First-principles data

When substitutional iron on the silicon site (FeSi) in β-Si3N4 (charge 0, spin 2, about Cs symmetry, nucleus: Si with 4 N at 1.71 to 1.74 Å, 3.08 Å from the atom with the most spin, mean of 6 alike) is calculated with HSE (remark: the ground state is unsure; the isotropic part lacks core polarization), the ²⁹Si a_iso is -3.60 MHz and the ²⁹Si anisotropic HFCC A_aniso (A∥ = A_iso + 2A_aniso) is -0.66 MHz.
When a chromium–germanium defect pair (Cr_i–Ge_Si) in Si (charge +1, spin 5/2, about C2v symmetry, nucleus: Si with 4 Si at 2.33 to 2.35 Å, 4.8 Å from the atom with the most spin, mean of 2 alike) is calculated with HSE (remark: the isotropic part lacks core polarization), the ²⁹Si a_iso is -3.24 MHz and the ²⁹Si anisotropic HFCC A_aniso (A∥ = A_iso + 2A_aniso) is -0.18 MHz.
We ran PBEsol on HSE06 geometries on a fluorine–boron defect pair (F_i–B_Si) in alpha-quartz SiO2 [P3221, no. 154] (charge -1, spin 1/2, about C1 symmetry, nucleus: Si with 5 O at 1.64 to 1.84 Å, 1.84 Å from the atom with the most spin) (remark: the isotropic part lacks core polarization) and found that its ²⁹Si a_iso is 36.9 MHz and its ²⁹Si anisotropic HFCC A_aniso (A∥ = A_iso + 2A_aniso) is -1.60 MHz.
When F on C's site next to a vacancy of C in 4H-SiC [P63mc] (4H polytype, charge +2, spin 1/2, on the quasi-cubic site of C and the quasi-cubic site of C, about C1 symmetry, nucleus: Si with 2 C at 2.01 to 2.04 Å and 3 Si at 2.35 to 2.65 Å, 2.65 Å from the atom with the most spin) is calculated with PBEsol on HSE06 geometries (remark: the isotropic part lacks core polarization), the ²⁹Si a_iso is 36.0 MHz and the ²⁹Si anisotropic HFCC A_aniso (A∥ = A_iso + 2A_aniso) is -7.95 MHz.
We ran HSE on a vacant silicon site (VSi) in Si2N2O [Cmc21, no. 36] (charge -3, spin 1/2, about C1 symmetry, nucleus: Si with 3 N at 1.63 to 1.77 Å and 1 O at 1.65 Å, 3.01 Å from the atom with the most spin) (remark: the isotropic part lacks core polarization) and found that its ²⁹Si a_iso is 9.71 MHz and its ²⁹Si anisotropic HFCC A_aniso (A∥ = A_iso + 2A_aniso) is 0.47 MHz.